* actinium magnesium silicide (Ac<sub>2</sub>Mg<sub>6</sub>Si<sub>3</sub>) [P-62m]: DFT-r2SCAN interband ε<sub>2</sub> at 0.5 eV 7.1, interband ε<sub>2</sub> at 0.75 eV 16, interband ε<sub>2</sub> at 1 eV 26, interband ε<sub>2</sub> at 1.25 eV 24, interband ε<sub>2</sub> at 1.5 eV 26, interband ε<sub>2</sub> at 2 eV 36